When ZrNiSi2(001) surface (space group #63) (7.6 Å film) is calculated with BEEF-vdW (remark: doubtful: it includes the strain energy of another functional's geometry), the surface energy is 1.53 J/m².
We ran MACE-MPA-0 (machine-learned potential) on NaNiO2(010) surface (space group #14) (6.0 Å film) and found that its surface energy is 1.20 J/m².
When CaAu2In(10-10) surface (space group #194) (4.1 Å film) is calculated with PBEsol, the surface energy is 1.07 J/m².
When Co4Ga3Ge(110) surface (space group #123) (8.0 Å film) is calculated with HSE12 (remark: doubtful: it includes the strain energy of another functional's geometry), the surface energy is 0.55 J/m².